First-principles data

amorphous InGaZnO4, O atom (bonded to 1 In, 1 Ga and 1 Zn; 3.30 Å from the defect) at interstitial H (charge -1; as H on metal; nearest metals Zn at 1.7 Å, Zn at 1.7 Å, Zn at 2.6 Å, Zn at 2.8 Å and Zn at 3.3 Å); r2SCAN (remark: such values missed their lab check; a learned potential made the glass; usually not the lowest form at this charge; includes a lasting rearrangement of the glass); C_Q(¹⁷O): 5.02 MHz; quadrupolar asymmetry parameter ηQ: 0.43
amorphous In-Zn oxide (In:Zn = 2:1), O atom (bonded to 3 In at 2.05 to 2.26 Å), defect-free, quenched sample 2; r2SCAN (remark: such values missed their lab check; a learned potential made the glass); C_Q(¹⁷O): 4.75 MHz; quadrupolar asymmetry parameter ηQ: 0.18
amorphous multicomponent oxide with In, Ga and Zn cations in a mole ratio of 10:1:1, O atom (bonded to 4 In at 2.11 to 2.29 Å), quenched sample no. 2, free of defects; HSE06 on r²SCAN geometries (remark: such values missed their lab check; a learned potential made the glass); C_Q(¹⁷O): 2.27 MHz
amorphous multicomponent oxide with In, Ga and Zn cations in a mole ratio of 4:2:3, O atom (bonded to 1 In, 1 Ga and 1 Zn; to 1 In, 1 Ga and 2 Zn without the defect; 3.20 Å from the defect) at an O vacancy holding one H (charge -1; as H on metal; the missing O was bonded to 1 In, 1 Ga and 2 Zn; nearest metals Zn at 1.6 Å, In at 2.0 Å, In at 2.2 Å, Zn at 2.3 Å and Ga at 3.0 Å); LAK on r²SCAN geometries (remark: such values missed their lab check; a learned potential made the glass; it may ionize in a larger cell; metals trap two of the electrons, and in HSE06 such forms are almost never as stable as charge +1); C_Q(¹⁷O): 3.08 MHz